Computed values

Ba6Ni5O15 [R32] by TASK → magnetic moment 0.08 μB/atom
F4Np [I41/amd, no. 141] by DFT-HSE06 → magnetic moment 0.60 μB/atom
rock-salt NpS by OFR2 → magnetic moment 1.90 μB/atom
Ni3O4Sr [Cmmm, no. 65], on the lattice of SrCu3O4 by DFT-PBEsol → magnetic moment 0.26 μB/atom
Co3Cu [P63/mmc] by AM05 → magnetic moment 1.29 μB/atom
OsPd8 [I4/mmm, no. 139] by DFT-HSE06 → magnetic moment 0.68 μB/atom
AgCo15Sn4 [P4/mmm, no. 123] by DFT-r2SCAN → magnetic moment 1.29 μB/atom
CoGa2S4 [I-4, no. 82], spins up-up-down by DFT-HSE06 → magnetic moment 0.14 μB/atom